Simulation summary

With DFT (PBEsol), we obtain for Hg3Zn5S5Se3 [P3m1] a C44 of 18.78 GPa, a VRH Poisson's ratio of 0.345, a vL (polycrystal) of 3.914 km s⁻¹, a speed of sound (shear waves, polycrystal) of 1.905 km s⁻¹ and an elastic Debye temperature θD of 225.7 K.
With BLYP, we obtain for BaZn2AgGe [I4mm] a density of electronic states g(E) within roughly 0.2 eV on either side of the Fermi level of 0.399 states/eV per atom.
Calculations on VFeB2 [Amm2] (at 10 GPa) with SOGGA11 yield a total magnetic moment per atom of 0.40 μB per atom.
With r²SCAN+D3(BJ), we obtain for HfMo3S5Te3 [P3m1] a formation energy of -0.82 eV atom⁻¹.